Simulation summary

| Formula | Space group | System | Method | Remark | Result | experiment |
|---|---|---|---|---|---|---|
| thallium indium selenide TlInSe₃ | R3m, rhombohedral | - | DFT-LDA | - | formation energy from the elements -0.31 eV atom⁻¹ | - |
| LiH₂N | P4₂/ncm, tetragonal | - | PBE+D3 | doubtful: it includes the strain energy of another functional's geometry | formation energy from the elements -0.62 eV atom⁻¹ | LiH2N (tetragonal, I-4): formation enthalpy = -182 kJ/mol, or -0.472 eV/atom (298 K) |
| sodium lanthanum zirconium oxide NaLaZr₂O₆ | P4/mmm, tetragonal | fixed NaLaTi₂O₆ cell | DFT (PBEsol) | doubtful | hole effective mass (harmonic mean over directions) 0.646 mₑ | - |
| lanthanum yttrium aluminum oxide LaYAl₂O₆ | R32, rhombohedral | -0.8% equibiaxial strain in (0001) | DFT (PBEsol) | - | εzz (z normal to the (0001) plane) 0.411 % | - |
| lithium gallium oxide (LiGaO₂) | P4/mmm, tetragonal | -1.6% uniaxial strain parallel to [001] | DFT-LDA | - | lowest optical-branch frequency at the BZ center (negative for an imaginary mode) 106.0 cm^-1 | - |
| titanium molybdenum nitride TiMoN₂ | Pmma, orthorhombic | - | r2SCAN meta-GGA | doubtful: it includes the strain energy of another functional's geometry | energy difference ΔE with respect to the Cc ordered configuration 4.381 meV/atom | - |
| Sn4S3Se | Imm2 | on the lattice of Pb4S3Se | rev-vdW-DF2 | - | ⟨dNN⟩ 2.625 Å; average of the 5 shortest interatomic distances from the Sn site 2.938 Å | - |
| zinc chromium niobium oxide Zn₂Cr₂Nb₂O₉ | P1, triclinic | - | PBE+U | - | lattice constant a 5.279 Å; b 5.321 Å; lattice parameter c 14.60 Å | - |